formula & space group & functional & lightness (L*) & CIELAB a* & color parameter b* & CIELAB chroma \\
\hline
SrAg6Si2 & P4/mmm & r2SCAN & 81 & -1 & 4 & 4 \\
tetragonal Ca2 Ga1 Ge3 Pd4 & #115 & r2SCAN & 87 & -3 & 13 & 13 \\
hexagonal Mg14 Sn1 Zn1 & #187 & r2SCAN & 95 & 0.00 & 0.00 & 0.00 \\
Sc3CoAl5 & Amm2 & r2SCAN & 78 & 0.00 & 1 & 1 \\
hexagonal Cd2 Ho1 & #191 & r2SCAN & 75 & 8 & 7 & 11 \\
YPdAuSi2 & I-4m2 & r2SCAN & 74 & 4 & 5 & 6 \\
orthorhombic Si3 Sr3 Zn2 & #63 & r2SCAN & 72 & -4 & 0.00 & 4 \\
rhombohedral Ir3 Mg2 Ta2 & #166 & r2SCAN & 74 & 1 & 5 & 5 \\
tetragonal Ba2 Ca1 Ge3 Pd4 & #115 & r2SCAN & 70 & 14 & 2 & 14 \\
tetragonal Ni2 Pt1 Rh5 & #139 & r2SCAN & 90 & 1 & 2 & 2 \\
MnNiRuAl & F-43m & r2SCAN & 79 & 3 & 7 & 7 \\
hexagonal Ga6 La1 Sc2 & #191 & r2SCAN & 76 & 1 & 4 & 4 \\
orthorhombic Nb5 Sc1 & #65 & r2SCAN & 80 & 5 & 6 & 8 \\
tetragonal Ni1 O4 Pt1 & #109 & r2SCAN+U & 53 & 11 & -4 & 12 \\
hexagonal Sc5 Sn3 Zn1 & #193 & r2SCAN & 76 & -1 & 7 & 7 \\
tetragonal Au8 Ga1 & #139 & r2SCAN & 85 & 8 & 17 & 19 \\
orthorhombic F1 O2 Sr3 & #63 & r2SCAN & 38 & 6 & 10 & 12 \\
tetragonal Cu1 Ni1 & #129 & r2SCAN & 85 & 1 & 5 & 5 \\
tetragonal La1 Nb1 Sn1 & #129 & r2SCAN & 78 & -3 & 4 & 5 \\
rhombohedral germanium monoarsenide & #160 & r2SCAN+rVV10 & 70 & 0.00 & -7 & 7 \\
tetragonal Au1 Rh3 Y4 & #123 & r2SCAN & 73 & 10 & 14 & 17 \\
monoclinic Ag5 Ga4 In2 & #12 & r2SCAN & 90 & 0.00 & 1 & 1 \\
tetragonal Cu1 La2 Ni4 Sb3 & #115 & r2SCAN & 73 & -2 & 5 & 5 \\
Li2Mg8Ni & C2/m & r2SCAN & 91 & -1 & 0.00 & 1 \\
monoclinic Mg1 Pd1 Zn11 & #12 & r2SCAN & 90 & 0.00 & 1 & 1 \\
cubic Mo1 Ti2 Zn1 & #225 & r2SCAN & 79 & 4 & -1 & 5 \\
hexagonal Al5 Ba4 Ca1 In1 & #187 & r2SCAN & 76 & 1 & 4 & 4 \\
orthorhombic Pd6 Zn5 Zr1 & #65 & r2SCAN & 79 & 3 & 2 & 3 \\
Zr2VPdN & P4/mmm & r2SCAN & 77 & -2 & 2 & 3 \\
tetragonal Mo1 N2 Ti1 & #123 & r2SCAN & 89 & -2 & 8 & 9 \\
Sc2TiNi2 & P4/mbm & r2SCAN & 78 & 0.00 & 0.00 & 1 \\
tetragonal In1 La2 Y1 & #139 & r2SCAN & 83 & 0.00 & 0.00 & 1 \\